TaPt5 (C2/m), (100) surface, 12.6 Å film; r2SCAN; surface energy 2.09 J/m2
geikielite (MgTiO3) (R-3), (10-11) surface, 4.2 Å film; r²SCAN+D3(BJ); surface energy 1.48 J/m2
Sc$_2$RuBi (No. 123), (110) surface, t$_{film}$ = 6.9 Å; HSE06 (remark: doubtful: it includes the strain energy of another functional's geometry); surface energy 1.30 J/m2
Rh$_6$Zn$_5$B (No. 71), (001) surface, t$_{film}$ = 12.2 Å; AM05 (remark: doubtful: it includes the strain energy of another functional's geometry); surface energy 2.09 J/m2